When Cs2NiPu3O12 (space group P-1) is calculated with r2SCAN+U, the cesium 5p occupation number per atom is 5.9, the band center ε_5p − E_VBM of occupied Cs states is -6.96 eV, the nickel 3d occupation number per atom is 8.1, the band center ε_3d − E_VBM of occupied Ni states is -3.05 eV, the plutonium 6d occupation number per atom is 1.6 and the band center ε_6d − E_VBM of occupied Pu states is -3.75 eV.
When Fr4Pb3F10 (space group I4/mmm) is calculated with DFT (r2SCAN), the lead 6s occupation number per atom is 1.9, the band center ε_6s − E_VBM of occupied Pb states is -5.69 eV, the lead 6p occupation number per atom is 0.7, the band center ε_6p − E_VBM of occupied Pb states is -4.69 eV, the fluorine 2p occupation number per atom is 5.7 and the band center ε_2p − E_VBM of occupied F states is -3.67 eV.